DFT results

interstitial H near the HfO$_2$/In-terminated InP(001) interface, 0.5 Å into the amorphous HfO2 from interface 2, the lower cation-terminated (001) face of InP against HfO2, bonded to 1 H at charge +1, bonded to 1 Hf + 1 In at charge -1, Fermi level at the VBM of InP, against H2 molecules
functional: HISS
remark: one site in one model; the defect moves or rebonds away from this site; a charge may be bound only by the small cell; not checked against measurements
E$_f$ (q = 0): 0.36 eV

α-aluminum oxide [#167], ($\mathrm{C_{Al}}$–$\mathrm{Zn_{Al}}$) defect complex, charge +3, spin 3/2, about C3 symmetry, nucleus: Al with 6 O at 1.81 to 2.03 Å, 1.93 Å from the atom with the most spin, mean of 3 alike
functional: HSE06
remark: a state with opposed spins is lower; the ground state is unsure; the isotropic part lacks core polarization
smallest-magnitude principal value of the ²⁷Al hyperfine tensor: -6.88 MHz
intermediate-magnitude principal value of the ²⁷Al hyperfine tensor: -7.98 MHz
largest-magnitude principal value of the ²⁷Al hyperfine tensor: -8.20 MHz